Computed values

NiZnSn$_2$ (space group P-3m1), under biaxial strain of -1% in the (0001) plane by r²SCAN -> electronic DOS g(E$_F$) 0.377 states/eV per atom, average electron speed at the Fermi level 9.175 10⁵ m/s, strain energy 2.164 meV atom⁻¹, mean biaxial stress (tension positive) -1.839 GPa
B20 nickel monosilicide, +2.4% [001] uniaxial strain by r²SCAN -> DOS within ~0.2 eV of E$_F$ 0.296 states/eV per atom
W$_2$CuAl$_5$ (space group P4/mmm), -0.8% [100] uniaxial strain by SevenNet-l3i5 (machine-learned potential) -> strain energy -0.077 meV atom⁻¹, uniaxial stress (+ tensile, − compressive) 0.183 GPa
indium(II) sulfide (InS), isolated sheet, uniaxially strained by -1.2% along a shortest lattice vector by HSE06 -> calculated E$_g$ (direct) 3.032 eV
In$_5$AlP$_2$As$_4$ (space group Pm) by PET-MAD-S 1.6 (machine-learned potential) (remark: without LO-TO splitting) -> highest optical phonon frequency at Γ 360 cm⁻¹
NaNbN$_2$ (space group R-3m), under biaxial strain of +1% in the (0001) plane by PBEsol (remark: doubtful) -> hole eff. mass (directional harmonic avg.) 0.308 mₑ
In$_2$Ga$_3$Sb$_5$ (space group R3m) by PBEsol -> mean atomic volume 31.0 Å3/atom
LaYAl$_2$O$_6$ (space group I-42m), under biaxial strain of +3% in the (100) plane by r2SCAN+D3(BJ) -> calculated E$_g$ (direct) 3.874 eV